When the aqueous deprotonation reaction [Cd(OH)(H₂O)₅]⁺ → [Cd(OH)₂(H₂O)₄] + H⁺ is calculated with PBE0-D3(BJ)/SMD//B3LYP-D4 with 12 explicit outer waters (remark: the same calculation in ωB97M-V/SMD missed its lab check; the method's mean absolute error on like measurements is 2.2 log units), the negative base-10 logarithm of the acid dissociation constant at 25 °C is 8.4.
When the deprotonation of [Au(OH)(H₂O)] to [Au(OH)₂]⁻ and H⁺ in aqueous solution is calculated with DLPNO-CCSD(T)/CBS//B3LYP-D4 plus ωB97M-V/SMD solvation with no outer waters and a literature proton hydration energy (remark: the same calculation in ωB97M-V/SMD missed its lab check; the method's mean absolute error on like measurements is 4.4 log units), the negative base-10 logarithm of the acid dissociation constant at 25 °C is 7.8.
We ran r²SCAN-D4/SMD//B3LYP-D4 with no outer waters and a literature proton hydration energy on the acid–base equilibrium [Ir(H₂O)₆]³⁺ ⇌ H⁺ + [Ir(OH)(H₂O)₅]²⁺ in aqueous medium (remark: the same calculation in ωB97M-V/SMD missed its lab check; the method's mean absolute error on like measurements is 4.0 log units) and found that its negative base-10 logarithm of the acid dissociation constant at 25 °C is -3.1.
We ran r²SCAN-D4/SMD//B3LYP-D4 with 12 explicit outer waters on the aqueous equilibrium [Mn(OH)3(H2O)2]⁻ ⇌ [Mn(OH)4]²⁻ + H2O + H⁺ (remark: the same calculation in ωB97M-V/SMD missed its lab check; the method's mean absolute error on like measurements is 2.6 log units) and found that its negative base-10 logarithm of the acid dissociation constant at 25 °C is 11.6.
We ran PBE0-D3(BJ)/SMD//B3LYP-D4 with 12 explicit outer waters on the acid–base equilibrium [Cr(C₃H₄N₂)(H₂O)₅]³⁺ ⇌ H⁺ + [Cr(C₃H₄N₂)(OH)(H₂O)₄]²⁺ in aqueous medium (ligand, in any protonation state: imidazole) (remark: the same calculation in ωB97M-V/SMD missed its lab check; the method's mean absolute error on like measurements is 2.2 log units) and found that its negative base-10 logarithm of the acid dissociation constant at 25 °C is 3.2.
We ran r²SCAN-D4/SMD//B3LYP-D4 with 12 explicit outer waters on the aqueous equilibrium [Ce(HO2)(H2O)6]²⁺ ⇌ [Ce(HO2)(OH)(H2O)5]⁺ + H⁺ (ligand, in any protonation state: peroxide) (remark: the same calculation in ωB97M-V/SMD missed its lab check; the method's mean absolute error on like measurements is 2.6 log units; Ce's f orbital was held fixed, which can move it by several kJ/mol) and found that its negative base-10 logarithm of the acid dissociation constant at 25 °C is 5.8.
When the deprotonation of [HfF₂(OH)₂(H₂O)₂] to [HfF₂(OH)₃(H₂O)]⁻ and H⁺ in aqueous solution is calculated with r²SCAN-D4/SMD//B3LYP-D4 with 12 explicit outer waters (remark: the same calculation in ωB97M-V/SMD missed its lab check; the method's mean absolute error on like measurements is 2.6 log units), the negative base-10 logarithm of the acid dissociation constant at 25 °C is 2.3.
We ran ωB97M-V/SMD//B3LYP-D4 with 12 explicit outer waters plus a DLPNO-CCSD(T) correction found without them on the deprotonation of [Al(C₆H₅O₇)(H₂O)₃] to [Al(C₆H₅O₇)(OH)(H₂O)₂]⁻ and H⁺ in aqueous solution (ligand, in any protonation state: citrate) (remark: the same calculation in ωB97M-V/SMD missed its lab check; the method's mean absolute error on like measurements is 1.9 log units) and found that its negative base-10 logarithm of the acid dissociation constant at 25 °C is 6.4.
We ran LC-ωPBE-D3(BJ)/SMD//B3LYP-D4 with no outer waters and a literature proton hydration energy on the aqueous equilibrium [GeF3(OH)(H2O)2] ⇌ [GeF3(OH)2]⁻ + H2O + H⁺ (remark: the same calculation in ωB97M-V/SMD missed its lab check; the method's mean absolute error on like measurements is 4.1 log units) and found that its negative base-10 logarithm of the acid dissociation constant at 25 °C is -4.1.
When the aqueous deprotonation reaction [Sc(OH)₂(H₂O)₄]⁺ → [Sc(OH)₃(H₂O)₃] + H⁺ is calculated with DLPNO-CCSD(T)/CBS//B3LYP-D4 plus ωB97M-V/SMD solvation with no outer waters and a literature proton hydration energy (remark: the same calculation in ωB97M-V/SMD missed its lab check; the method's mean absolute error on like measurements is 4.4 log units; a structure keeps a stray imaginary mode), the negative base-10 logarithm of the acid dissociation constant at 25 °C is 8.6.
We ran r²SCAN-D4/SMD//B3LYP-D4 with 12 explicit outer waters on [Al(NO₃)(H₂O)₅]²⁺(aq) ⇌ [Al(NO₃)(OH)(H₂O)₄]⁺(aq) + H⁺(aq) (ligand, in any protonation state: nitrate) (remark: the same calculation in ωB97M-V/SMD missed its lab check; the method's mean absolute error on like measurements is 2.6 log units) and found that its negative base-10 logarithm of the acid dissociation constant at 25 °C is 2.9.
We ran PBE0-D3(BJ)/SMD//B3LYP-D4 with no outer waters and a literature proton hydration energy on the aqueous equilibrium [MoO2(HPO4)(OH)(H2O)2]⁻ ⇌ [MoO2(PO4)(OH)(H2O)]²⁻ + H2O + H⁺ (ligand, in any protonation state: phosphate) (remark: the same calculation in ωB97M-V/SMD missed its lab check; the method's mean absolute error on like measurements is 4.1 log units) and found that its negative base-10 logarithm of the acid dissociation constant at 25 °C is 5.7.
We ran PBE0-D3(BJ)/SMD//B3LYP-D4 with no outer waters and a literature proton hydration energy on [Pt(H₂O)₄]²⁺(aq) ⇌ [Pt(OH)(H₂O)₃]⁺(aq) + H⁺(aq) (remark: the same calculation in ωB97M-V/SMD missed its lab check; the method's mean absolute error on like measurements is 4.1 log units) and found that its negative base-10 logarithm of the acid dissociation constant at 25 °C is -1.1.
We ran r²SCAN-D4/SMD//B3LYP-D4 with no outer waters and a literature proton hydration energy on the ionization equilibrium [TaF(OH)₅]⁻ ⇌ H⁺ + [TaOF(OH)₄]²⁻ in water (remark: the same calculation in ωB97M-V/SMD missed its lab check; the method's mean absolute error on like measurements is 4.0 log units) and found that its negative base-10 logarithm of the acid dissociation constant at 25 °C is 13.3.
When [Pd(C₆H₅N₃)(H₂O)₃]²⁺(aq) ⇌ [Pd(C₆H₄N₃)(H₂O)₃]⁺(aq) + H⁺(aq) (ligand, in any protonation state: benzotriazole) is calculated with PBE0-D3(BJ)/SMD//B3LYP-D4 with 12 explicit outer waters (remark: the same calculation in ωB97M-V/SMD missed its lab check; the method's mean absolute error on like measurements is 2.2 log units), the negative base-10 logarithm of the acid dissociation constant at 25 °C is 2.2.
We ran r²SCAN-D4/SMD//B3LYP-D4 with no outer waters and a literature proton hydration energy on the aqueous acid–base equilibrium CH₄N₅⁺ ⇌ H⁺ + CH₃N₅ (ligand, in any protonation state: 5-aminotetrazolate) (remark: the same calculation in ωB97M-V/SMD missed its lab check; the method's mean absolute error on like measurements is 3.4 log units) and found that its negative base-10 logarithm of the acid dissociation constant at 25 °C is -1.6.
We ran ωB97M-V/C-PCM//B3LYP-D4 with no outer waters and a literature proton hydration energy on the deprotonation of [Co(OH)₃(H₂O)₃] to [Co(OH)₄(H₂O)₂]⁻ and H⁺ in aqueous solution (remark: the same calculation in ωB97M-V/SMD missed its lab check) and found that its negative base-10 logarithm of the acid dissociation constant at 25 °C is 13.0.
We ran PBE0-D3(BJ)/SMD//B3LYP-D4 with 12 explicit outer waters on the aqueous equilibrium [CeF4(H2O)4]⁻ ⇌ [CeF4(OH)(H2O)]²⁻ + 2 H2O + H⁺ (remark: the same calculation in ωB97M-V/SMD missed its lab check; the method's mean absolute error on like measurements is 2.2 log units) and found that its negative base-10 logarithm of the acid dissociation constant at 25 °C is 8.0.
We ran ωB97M-V/C-PCM//B3LYP-D4 with no outer waters and a literature proton hydration energy on the aqueous equilibrium [Mg(OH)(H2O)5]⁺ ⇌ [Mg(OH)2(H2O)4] + H⁺ (remark: the same calculation in ωB97M-V/SMD missed its lab check) and found that its negative base-10 logarithm of the acid dissociation constant at 25 °C is 14.6.
When the aqueous deprotonation reaction [Zn(C₅H₇O₂)(H₂O)₄]⁺ → [Zn(C₅H₇O₂)(OH)(H₂O)₃] + H⁺ (ligand, in any protonation state: acetylacetonate) is calculated with ωB97M-V/SMD//B3LYP-D4 with 12 explicit outer waters (remark: this method missed its lab check; the method's mean absolute error on like measurements is 1.6 log units), the negative base-10 logarithm of the acid dissociation constant at 25 °C is 9.0 and the standard reaction Gibbs energy at 25 °C is 51.3 kJ/mol.
We ran ωB97M-V/SMD//B3LYP-D4 with 12 explicit outer waters on [In(H₂PO₄)(H₂O)₅]²⁺(aq) ⇌ [In(HPO₄)(H₂O)₅]⁺(aq) + H⁺(aq) (ligand, in any protonation state: phosphate) (remark: this method missed its lab check; the method's mean absolute error on like measurements is 1.6 log units) and found that its negative base-10 logarithm of the acid dissociation constant at 25 °C is 1.0 and its standard reaction Gibbs energy at 25 °C is 5.9 kJ/mol.
We ran DLPNO-CCSD(T)/CBS//B3LYP-D4 plus ωB97M-V/SMD solvation with no outer waters and a literature proton hydration energy on the aqueous equilibrium [SiF4(OH)]⁻ + H2O ⇌ [SiF4(OH)2]²⁻ + H⁺ (remark: the same calculation in ωB97M-V/SMD missed its lab check; the method's mean absolute error on like measurements is 4.4 log units) and found that its negative base-10 logarithm of the acid dissociation constant at 25 °C is 18.5.
When the aqueous equilibrium [Si(C2H4NO2)2(OH)2] + H2O ⇌ [Si(C2H4NO2)2(OH)3]⁻ + H⁺ (ligand, in any protonation state: glycinate) is calculated with PBE0-D3(BJ)/SMD//B3LYP-D4 with 12 explicit outer waters (remark: the same calculation in ωB97M-V/SMD missed its lab check; the method's mean absolute error on like measurements is 2.2 log units), the negative base-10 logarithm of the acid dissociation constant at 25 °C is 12.6.
We ran LC-ωPBE-D3(BJ)/SMD//B3LYP-D4 with no outer waters and a literature proton hydration energy on the aqueous equilibrium [MnF3(H2O)3]⁻ ⇌ [MnF3(OH)]²⁻ + 2 H2O + H⁺ (remark: the same calculation in ωB97M-V/SMD missed its lab check; the method's mean absolute error on like measurements is 4.1 log units) and found that its negative base-10 logarithm of the acid dissociation constant at 25 °C is 10.6.